Calculated properties

| compound | space group | theory | remark | ΔE$_{f}$ [eV per atom] |
|---|---|---|---|---|
| Ti$_{2}$CuAl | Pmmm | LDA | - | -0.25 |
| silver aluminum telluride | R$\bar{3}$m | HSE06 | doubtful: it includes the strain energy of another functional's geometry | -0.30 |
| Bi2CuO4 | P4/ncc | PBEsol | not the ground state | -1.08 |
| Y$_{3}$ZrO | Pm$\bar{3}$m | PBEsol | - | -1.14 |
| Cd3Zn2S4Te | R3m | PBEsol | - | -0.61 |
| Sr$_{2}$Li$_{2}$AsPO$_{8}$ | Amm2 | MACE-MPA-0 (machine-learned potential) | - | -2.49 |
| RuPdSi | F$\bar{4}$3m | PBEsol | - | -0.44 |
| CrTiAs$_{2}$ | P$\bar{3}$m1 | PBEsol | - | -0.57 |
| Cs2Na2HgSb2 | R-3m | r2SCAN | - | -0.47 |
| Cs2AlCl5 | No. 107 | r2SCAN+D4 | - | -2.14 |
| Li3AuCl4 | R3m | LDA | - | -1.61 |
| HfNi2P2 | I4/mmm | BEEF-vdW | - | -0.73 |
| ScCdAu$_{4}$ | F$\bar{4}$3m | WC | doubtful: it includes the strain energy of another functional's geometry | -0.32 |
| HfCuIn | P6$_{3}$/mmc | MACE-MPA-0 (machine-learned potential) | - | -0.14 |
| MgZn$_{3}$Se$_{3}$Te | R3m | HSE06 | - | -0.92 |
| LaPdP | I4$_{1}$md | PET-OMat-S (machine-learned potential) | - | -1.30 |
| MnAu$_{5}$ | Cmmm | LDA | doubtful: it includes the strain energy of another functional's geometry | 0.09 |
| ordered Hf$_{0.5}$Ti$_{0.5}$Li | P4mm | PBEsol | - | 0.13 |
| YMoN$_{3}$ | Ama2 | r2SCAN | - | -1.09 |
| CaRuN | P4$_{2}$/mmc | PBEsol | - | -0.48 |
| Ba$_{2}$Cu$_{2}$HfSe$_{4}$S | Cm | PBEsol | - | -1.34 |
| Zn$_{6}$SeS$_{5}$ | P$\bar{6}$2m | LDA | - | -0.71 |
| FeCo2Zn | Fm-3m | TM | - | -0.08 |
| AgIn$_{2}$PSe$_{2}$ | I$\bar{4}$m2 | LDA | - | -0.30 |
| HfOHI | R$\bar{3}$m | LDA | - | -1.99 |
| Mg$_{2}$ScSn | P4/mmm | LDA | - | -0.44 |
| magnesium orthostannate | Cmc2$_{1}$ | MACE-MPA-0+D3(BJ) (machine-learned potential) | - | -2.45 |
| LiHg$_{2}$TlSe$_{4}$ | I$\bar{4}$2m | AM05 | doubtful: it includes the strain energy of another functional's geometry | -0.41 |
| Be2Si2PSb3 | C2 | LAK | doubtful: it includes the strain energy of another functional's geometry | -0.01 |
| Pd2PtTe3Se3 | R3 | rev-vdW-DF2 | - | -0.29 |
| La2Au3Ag | Pmm2 | r2SCAN+D3(BJ) | doubtful: it includes the strain energy of another functional's geometry | -0.74 |
| Zr2TiGeO8 | C222 | HSE06 | doubtful: it includes the strain energy of another functional's geometry | -2.95 |